First-principles data

Formula	Space group	Case	Theory	Remark	Surface energy σ [J m⁻²]
Ti3GaN2 (10-12)	P6_3/mmc	-	r2SCAN meta-GGA	-	1.97
defect chalcopyrite CdGa2Se4	I-4	(103) surface	r2SCAN+rVV10	-	0.64
In2ZnS4 (10-11)	R3m	-	r2SCAN+rVV10	may be polar	0.68
Fe3Ta2Ge (10-11)	P6_3/mmc	-	r2SCAN meta-GGA	-	2.72
PbTe3	P21/m	(102) surface	r2SCAN+rVV10	-	0.28
SnNb (210)	P2_13	-	r2SCAN meta-GGA	perhaps lowered by a distortion	1.48
SrO3 (100)	Aea2	-	r2SCAN+rVV10	-	0.67
SnCoLa4 (010)	C2/m	-	r2SCAN meta-GGA	-	0.71
Co12Ti2P7 (21-31)	P-6	-	r2SCAN meta-GGA	-	2.08
GaZn2O2N (130)	Cmc2_1	-	r2SCAN meta-GGA	-	1.37
Ni2Si	I4/mmm	(213) surface, no spin	r2SCAN meta-GGA	-	1.73
Al6Fe (110)	Cmcm	treated as non-magnetic	r2SCAN meta-GGA	-	1.32